{"formula": "gamma-MoNi3", "xc": "r2SCAN meta-GGA", "magnetic moment [μB/atom]": 0.00}
{"formula": "BaPb4WO8", "sg": "P-4n2", "xc": "r2SCAN meta-GGA", "volume [Å³/atom]": 20.0}